- adsorbed Ni(CH2CHCH2)2 + adsorbed H → adsorbed Ni(CH2CHCH2) + adsorbed CH3CHCH2 on Al-terminated Ni2Al3(10-11): rev-vdW-DF2 (remark: this method puts whole depositions too far uphill) ΔE_rxn (species adsorbed separately) -0.81 eV